Calculations on BaMgGe in P4/nmm with r²SCAN yield a plasma frequency of 1.17 eV, a rms Fermi velocity of 4.48 ×10⁵ m/s, a resistivity times mean free path of 168 ×10⁻¹⁶ Ω m², a lowest plasma frequency of 0.75 eV, a highest plasma frequency of 1.34 eV and a resistivity times mean free path along best axis of 137 ×10⁻¹⁶ Ω m². Calculations on Nb2Rh3In in P4/mmm with r²SCAN yield a plasma frequency of 5.48 eV, a rms Fermi velocity of 5.04 ×10⁵ m/s, a resistivity times mean free path of 8.83 ×10⁻¹⁶ Ω m², a lowest plasma frequency of 4.92 eV, a highest plasma frequency of 5.75 eV and a resistivity times mean free path along best axis of 7.96 ×10⁻¹⁶ Ω m². Calculations on La₁₂Si₅Bi in Immm, No. 71 with r²SCAN yield a plasma frequency of 1.43 eV, a rms Fermi velocity of 1.94 ×10⁵ m/s, a resistivity times mean free path of 50.3 ×10⁻¹⁶ Ω m², a lowest plasma frequency of 1.32 eV, a highest plasma frequency of 1.59 eV and a resistivity times mean free path along best axis of 43.3 ×10⁻¹⁶ Ω m². Calculations on Ca₂YHfP₄ in P2/m, No. 10 with r²SCAN yield a plasma frequency of 2.92 eV, a rms Fermi velocity of 4.71 ×10⁵ m/s, a resistivity times mean free path of 29.0 ×10⁻¹⁶ Ω m², a lowest plasma frequency of 2.34 eV, a highest plasma frequency of 3.20 eV and a resistivity times mean free path along best axis of 24.6 ×10⁻¹⁶ Ω m². Calculations on Sc₅Mg₂Rh₂Pt in P4/mbm, No. 127 with r²SCAN yield a plasma frequency of 2.56 eV, a rms Fermi velocity of 2.40 ×10⁵ m/s, a resistivity times mean free path of 21.6 ×10⁻¹⁶ Ω m², a lowest plasma frequency of 2.04 eV, a highest plasma frequency of 3.36 eV and a resistivity times mean free path along best axis of 16.5 ×10⁻¹⁶ Ω m². With r²SCAN, we obtain for Sc₃AgGa₂ in P4/mmm, No. 123 a plasma frequency of 2.84 eV, a rms Fermi velocity of 2.87 ×10⁵ m/s, a resistivity times mean free path of 19.9 ×10⁻¹⁶ Ω m², a lowest plasma frequency of 2.58 eV, a highest plasma frequency of 2.96 eV and a resistivity times mean free path along best axis of 18.5 ×10⁻¹⁶ Ω m². With r²SCAN, we obtain for TiTa6Rh in Amm2 a plasma frequency of 5.83 eV, a rms Fermi velocity of 5.05 ×10⁵ m/s, a resistivity times mean free path of 7.77 ×10⁻¹⁶ Ω m², a lowest plasma frequency of 5.67 eV, a highest plasma frequency of 6.11 eV and a resistivity times mean free path along best axis of 6.82 ×10⁻¹⁶ Ω m². With r²SCAN, we obtain for YFe₅B₂ in Immm, No. 71 a plasma frequency of 4.09 eV, a rms Fermi velocity of 4.51 ×10⁵ m/s, a resistivity times mean free path of 14.0 ×10⁻¹⁶ Ω m², a lowest plasma frequency of 3.72 eV, a highest plasma frequency of 4.27 eV and a resistivity times mean free path along best axis of 12.8 ×10⁻¹⁶ Ω m². Calculations on ThRu₂GeSi in I4mm, No. 107 with r²SCAN yield a plasma frequency of 4.38 eV, a rms Fermi velocity of 5.44 ×10⁵ m/s, a resistivity times mean free path of 14.8 ×10⁻¹⁶ Ω m², a lowest plasma frequency of 3.45 eV, a highest plasma frequency of 5.82 eV and a resistivity times mean free path along best axis of 9.13 ×10⁻¹⁶ Ω m². With r²SCAN, we obtain for MgVRu₂ in P4/mmm, No. 123 a plasma frequency of 5.06 eV, a rms Fermi velocity of 4.71 ×10⁵ m/s, a resistivity times mean free path of 10.0 ×10⁻¹⁶ Ω m², a lowest plasma frequency of 3.56 eV, a highest plasma frequency of 5.66 eV and a resistivity times mean free path along best axis of 8.38 ×10⁻¹⁶ Ω m². With r²SCAN, we obtain for PtAlO2 in P63/mmc a plasma frequency of 4.89 eV, a rms Fermi velocity of 8.47 ×10⁵ m/s, a resistivity times mean free path of 19.6 ×10⁻¹⁶ Ω m², a lowest plasma frequency of 0.50 eV, a highest plasma frequency of 5.98 eV and a resistivity times mean free path along best axis of 13.1 ×10⁻¹⁶ Ω m². Calculations on ZrV₄Mo₅ in P4/mmm, No. 123 with r²SCAN yield a plasma frequency of 5.98 eV, a rms Fermi velocity of 4.90 ×10⁵ m/s, a resistivity times mean free path of 7.45 ×10⁻¹⁶ Ω m², a lowest plasma frequency of 4.21 eV, a highest plasma frequency of 6.68 eV and a resistivity times mean free path along best axis of 5.99 ×10⁻¹⁶ Ω m². With r²SCAN, we obtain for ScCoRh₂C in P4/mmm, No. 123 a plasma frequency of 1.73 eV, a rms Fermi velocity of 2.22 ×10⁵ m/s, a resistivity times mean free path of 38.8 ×10⁻¹⁶ Ω m², a lowest plasma frequency of 1.71 eV, a highest plasma frequency of 1.77 eV and a resistivity times mean free path along best axis of 35.7 ×10⁻¹⁶ Ω m². With r²SCAN, we obtain for Ce₂Ac₃UN₆ in C2/m, No. 12 a plasma frequency of 1.52 eV, a rms Fermi velocity of 2.46 ×10⁵ m/s, a resistivity times mean free path of 60.0 ×10⁻¹⁶ Ω m², a lowest plasma frequency of 1.25 eV, a highest plasma frequency of 1.84 eV and a resistivity times mean free path along best axis of 47.9 ×10⁻¹⁶ Ω m². With r²SCAN, we obtain for Ti₅Ir₄Cu in P4/mmm, No. 123 a plasma frequency of 4.59 eV, a rms Fermi velocity of 3.45 ×10⁵ m/s, a resistivity times mean free path of 8.63 ×10⁻¹⁶ Ω m², a lowest plasma frequency of 2.06 eV, a highest plasma frequency of 5.43 eV and a resistivity times mean free path along best axis of 6.25 ×10⁻¹⁶ Ω m². Calculations on La₅Si₂As in I4/mcm, No. 140 with r²SCAN yield a plasma frequency of 2.01 eV, a rms Fermi velocity of 2.60 ×10⁵ m/s, a resistivity times mean free path of 33.6 ×10⁻¹⁶ Ω m², a lowest plasma frequency of 1.89 eV, a highest plasma frequency of 2.07 eV and a resistivity times mean free path along best axis of 31.3 ×10⁻¹⁶ Ω m². Calculations on Y₂IrSi₃ in Fmmm, No. 69 with r²SCAN yield a plasma frequency of 2.47 eV, a rms Fermi velocity of 3.99 ×10⁵ m/s, a resistivity times mean free path of 34.6 ×10⁻¹⁶ Ω m², a lowest plasma frequency of 2.23 eV, a highest plasma frequency of 2.60 eV and a resistivity times mean free path along best axis of 30.4 ×10⁻¹⁶ Ω m². With r²SCAN, we obtain for Sc2Mn2Ge2C in C2/m a plasma frequency of 2.09 eV, a rms Fermi velocity of 2.46 ×10⁵ m/s, a resistivity times mean free path of 30.1 ×10⁻¹⁶ Ω m², a lowest plasma frequency of 1.13 eV, a highest plasma frequency of 2.91 eV and a resistivity times mean free path along best axis of 17.1 ×10⁻¹⁶ Ω m². Calculations on CaMgPt₂ in Pmmm, No. 47 with r²SCAN yield a plasma frequency of 6.26 eV, a rms Fermi velocity of 10.6 ×10⁵ m/s, a resistivity times mean free path of 13.9 ×10⁻¹⁶ Ω m², a lowest plasma frequency of 5.21 eV, a highest plasma frequency of 7.19 eV and a resistivity times mean free path along best axis of 10.8 ×10⁻¹⁶ Ω m². Calculations on ScZnAl₂ in Cmcm, No. 63 with r²SCAN yield a plasma frequency of 4.68 eV, a rms Fermi velocity of 7.17 ×10⁵ m/s, a resistivity times mean free path of 17.0 ×10⁻¹⁶ Ω m², a lowest plasma frequency of 4.51 eV, a highest plasma frequency of 4.78 eV and a resistivity times mean free path along best axis of 16.0 ×10⁻¹⁶ Ω m². With r²SCAN, we obtain for La3Ag8Al3 in C2/m a plasma frequency of 3.28 eV, a rms Fermi velocity of 3.92 ×10⁵ m/s, a resistivity times mean free path of 19.4 ×10⁻¹⁶ Ω m², a lowest plasma frequency of 2.59 eV, a highest plasma frequency of 3.79 eV and a resistivity times mean free path along best axis of 15.0 ×10⁻¹⁶ Ω m². Calculations on Hf₅ZrC₄ in C2/m, No. 12 with r²SCAN yield a plasma frequency of 2.67 eV, a rms Fermi velocity of 2.47 ×10⁵ m/s, a resistivity times mean free path of 21.8 ×10⁻¹⁶ Ω m², a lowest plasma frequency of 1.92 eV, a highest plasma frequency of 3.60 eV and a resistivity times mean free path along best axis of 13.2 ×10⁻¹⁶ Ω m². Calculations on MgIn3Ga2 in C2/m with r²SCAN yield a plasma frequency of 6.03 eV, a rms Fermi velocity of 9.34 ×10⁵ m/s, a resistivity times mean free path of 13.4 ×10⁻¹⁶ Ω m², a lowest plasma frequency of 5.45 eV, a highest plasma frequency of 6.41 eV and a resistivity times mean free path along best axis of 12.1 ×10⁻¹⁶ Ω m². Calculations on Y2Co14Ga3 in R3m with r²SCAN yield a plasma frequency of 3.17 eV, a rms Fermi velocity of 2.70 ×10⁵ m/s, a resistivity times mean free path of 19.4 ×10⁻¹⁶ Ω m², a lowest plasma frequency of 2.95 eV, a highest plasma frequency of 3.28 eV and a resistivity times mean free path along best axis of 18.7 ×10⁻¹⁶ Ω m².